First-principles data

Calculations on Pb4GeSn3 (P-43m) with AM05 yield an electronic DOS in a window of about ±0.2 eV centered on the Fermi energy of 0.181 states/eV per atom.